Calculated properties

MnFe₂Al₃ (No. 123)
functional: DFT-HSE06
remark: doubtful: it relaxed to a cell whose proportions differ from the given one's by over 8%
enthalpy of formation: -0.15 eV per atom

C4H6P10 (P21/c)
functional: r2SCAN+D3(BJ)
enthalpy of formation: 0.29 eV per atom

MnN₂O₂ (No. 164)
functional: RPA@r2SCAN
enthalpy of formation: -1.03 eV per atom

Cd₃InTa₂Pd₁₈ (No. 107)
functional: SOGGA11
remark: doubtful: it includes the strain energy of another functional's geometry
enthalpy of formation: -0.40 eV per atom

W₅Ag₃ (No. 35)
functional: r2SCAN+SOC
remark: doubtful: it includes the strain energy of another functional's geometry
enthalpy of formation: 0.38 eV per atom

BaCdZnBi₂ (No. 36)
functional: optB88-vdW
remark: doubtful: it includes the strain energy of another functional's geometry
enthalpy of formation: -0.38 eV per atom

GaBAs₂ (No. 160)
functional: DFT (LDA)
remark: doubtful: it includes the strain energy of another functional's geometry
enthalpy of formation: 0.02 eV per atom

CoNi₄Si₁₀ (No. 12)
functional: DFT (LDA)
remark: doubtful: it includes the strain energy of another functional's geometry
enthalpy of formation: -0.43 eV per atom

Rh21B6Sn2 (Fm-3m)
functional: DFT-PBEsol
enthalpy of formation: -0.28 eV per atom

Ti₂MnIn (No. 123)
functional: DFT-r2SCAN
enthalpy of formation: -0.20 eV per atom

LaRuC2 (P41)
functional: PET-OMAD-S (machine-learned potential)
enthalpy of formation: -0.14 eV per atom

Ge₂MgS₂Te (No. 164)
functional: MACE-MPA-0 (machine-learned potential)
enthalpy of formation: -0.48 eV per atom

Ga5Al3N6As2 (Cm)
functional: DFT-r2SCAN
enthalpy of formation: -0.65 eV per atom

AgCu₃Al₆ (No. 156)
functional: PET-OMat-S (machine-learned potential)
enthalpy of formation: -0.11 eV per atom

La₄AsSe₇ (No. 115)
functional: DFT-r2SCAN
enthalpy of formation: -1.92 eV per atom

Zn₂SeO (No. 115)
functional: DFT-r2SCAN
enthalpy of formation: -1.11 eV per atom

V₂Mn₃Co (No. 166)
functional: SCAN
remark: doubtful: it includes the strain energy of another functional's geometry
enthalpy of formation: 0.06 eV per atom

SrEuAu₄Sn₄ (No. 99)
functional: DFT-PBEsol
enthalpy of formation: -0.59 eV per atom

Ag₂ZnSnS₃Te (No. 8), Cm ordering, 50% unlike pairs
functional: PET-OMat-S (machine-learned potential)
enthalpy of formation: -0.30 eV per atom

Ru₄CuRh₃Co₆ (No. 6)
functional: DFT-PBEsol
enthalpy of formation: 0.15 eV per atom

Cu₂SnSb (No. 38)
functional: DFT-PBEsol
enthalpy of formation: 0.03 eV per atom

RhCoAl (No. 69)
functional: SevenNet-0 (machine-learned potential)
remark: doubtful: it relaxed to a cell whose proportions differ from the given one's by over 8%
enthalpy of formation: -0.18 eV per atom

Sr4PdCuZn2 (P-62m)
functional: DFT-HSE06
remark: doubtful: it includes the strain energy of another functional's geometry
enthalpy of formation: -0.31 eV per atom

Ag₂Cu₃CoSn₂ (No. 6)
functional: MS1
remark: doubtful: it includes the strain energy of another functional's geometry
enthalpy of formation: 0.09 eV per atom